Simulation summary

Crystal, Case, Method, Kinetic energy of the copper atom's motion normal to the surface at 137.19 fs into the trajectory [eV], Kinetic energy of the copper atom's motion normal to the surface at 181.85 fs into the trajectory [eV]
initially clean Cu(100) with 3.9 Cl atoms added per nm², "recoil ejection of Cu from the surface, surface-normal outward recoil, Er = 5.417 eV, Cu with 8 Cu-Cu / 1 Cu-Cl bonds to the surface, 1.69 Å below the topmost atom, lateral cell 1.01 nm², 0 K, one trajectory", r2SCAN molecular dynamics, 0.59, 0.33